Calculated properties

[LDA] Ti2TaAl3 (space group Cmmm): electronic DOS in a window of about ±0.2 eV centered on the Fermi energy = 0.690 states/eV per atom